{"compound": "TcK2CsBr8", "space_group": "P2/m", "method": "r2SCAN+rVV10", "energy separation to the next valence band of the same spin [eV]": 0.66}
{"compound": "Al2CoTeO8", "space_group": "Cmmm", "method": "r2SCAN+U", "energy separation to the next valence band of the same spin [eV]": 0.42}
{"compound": "Np2MgCs2S6", "space_group": "C2/m", "method": "r2SCAN+rVV10", "energy separation to the next valence band of the same spin [eV]": 0.00}
{"compound": "EuZrF7", "space_group": "P21", "method": "r2SCAN", "energy separation to the next valence band of the same spin [eV]": 0.00, "magnitude of the VBM offset between spin channels [eV]": 1.15}
{"compound": "OsGaLi4O6", "space_group": "C2", "method": "r2SCAN", "energy separation to the next valence band of the same spin [eV]": 0.13}
{"compound": "Ac2MgMnO6", "space_group": "Fm-3m", "method": "r2SCAN+U", "energy separation to the next valence band of the same spin [eV]": 0.00}
{"compound": "Sn2CrBaF8", "space_group": "P-1", "method": "r2SCAN+U+rVV10", "energy separation to the next valence band of the same spin [eV]": 0.23}
{"compound": "PaPbNa2Cl8", "space_group": "P2/m", "method": "r2SCAN+rVV10", "energy separation to the next valence band of the same spin [eV]": 1.37, "magnitude of the VBM offset between spin channels [eV]": 1.38}
{"compound": "CuFeIO6", "space_group": "Pc", "method": "r2SCAN", "energy separation to the next valence band of the same spin [eV]": 0.00}
{"compound": "YBCO6.5 (Ba4Y2Cu6O13)", "space_group": "Fmmm", "method": "r2SCAN", "energy separation to the next valence band of the same spin [eV]": 0.00}
{"compound": "NiBa2F6", "space_group": "I4/mmm", "method": "r2SCAN+U", "energy separation to the next valence band of the same spin [eV]": 0.00}
{"compound": "NbRb2Cl5F", "space_group": "I4mm", "method": "r2SCAN+rVV10", "energy separation to the next valence band of the same spin [eV]": 2.33}
{"compound": "CoMnP2O7", "space_group": "P1", "method": "r2SCAN+U", "energy separation to the next valence band of the same spin [eV]": 0.52}
{"compound": "CuO5Se", "space_group": "P21/c", "method": "r2SCAN", "energy separation to the next valence band of the same spin [eV]": 0.00}
{"compound": "MnHgTl2Cl6", "space_group": "C2/m", "method": "r2SCAN+U+rVV10", "energy separation to the next valence band of the same spin [eV]": 0.53}
{"compound": "MnInBr2F", "space_group": "P4/mmm", "method": "r2SCAN+U+rVV10", "energy separation to the next valence band of the same spin [eV]": 0.33}